First-principles data

orthorhombic Nb2TiC3 (space group Immm, #71), (010) surface, t_film = 6.7 Å by GGA-PBE -> average distance from each atom to its closest neighbor 2.147 Å, height difference between the highest and lowest nuclei in the film 4.515 Å, closest atom–atom distance 2.079 Å